Simulation summary

An O atom (bonded to 2 In and 1 Ga; 3.33 Å from the defect) at an O vacancy (charge +2; the missing O was bonded to 1 In, 1 Ga and 1 Zn; nearest metals In at 2.4 Å, Zn at 2.5 Å, Ga at 3.0 Å, Ga at 3.4 Å and Zn at 3.8 Å) in amorphous InGaZnO4 of low density (4.75 g/cm³) was studied in HSE06 on r²SCAN geometries (remark: such values missed their lab check; a learned potential made the glass; includes a lasting rearrangement of the glass), where its quadrupole coupling C_Q of ¹⁷O equals 5.21 MHz.